First-principles data

HSE06 (partly with r2SCAN force constants) + T-matrix and Boltzmann transport predicts that an In_C center in 3C-SiC in F-43m (charge state +1, 2 unpaired electrons, free-carrier scattering neglected, defect concentration 1 × 10²⁰ cm⁻³) (remark: the same calculation in r2SCAN missed its lab check on dopants that give free carriers; the defect's scattering is probably a little low; leaves out scattering by the defect's spin or reorientation; may not be converged in the phonon mesh; rough, as its electronic state depends on the k-points) has a thermal conductivity (lattice part, 200 K) of 171 W m⁻¹ K⁻¹, a thermal conductivity (lattice part, 400 K) of 121 W m⁻¹ K⁻¹ and a thermal conductivity (lattice part, 600 K) of 95.0 W m⁻¹ K⁻¹.